Calculated properties

At the DFT (PBE) level, sodium lithium sulfide (Na2LiS3) [Amm2] (remark: doubtful: it includes the strain energy of another functional's geometry) shows a formation energy referenced to the P-62m phases of NaS and LiS of 37.61 meV atom⁻¹.